DFT results

| crystal | symmetry | case | theory | result | lab value |
|---|---|---|---|---|---|
| MnSb | - | (11-20)-oriented film, about 8 Å thick, with Pt for the outermost Mn | DFT-PBEsol | total magnetic moment per atom 0.55 Bohr magnetons per atom | - |
| rock-salt BaSe(0 0 1) surface | Fm-3m, No. 225 | 6.7 Å film | r²SCAN+D3(BJ) | valence band maximum below the vacuum level 4.35 eV | BaSe (cubic, Fm-3m): ionisation energy 4.7 eV (298 K, photoelectric threshold) |
| Hf4SeS7 | P3m1, No. 156 | - | SevenNet-l3i5+D3(BJ) (machine-learned potential) | bulk modulus B_0 42 GPa | - |
| NiAs-type PtSn | P63/mmc | (10-10) surface, 3.6 Å film | DFT-PBEsol | mean nearest-neighbour (NN) spacing 2.638 Å; film thickness (nucleus to nucleus) 1.864 Å; shortest interatomic distance 2.638 Å | - |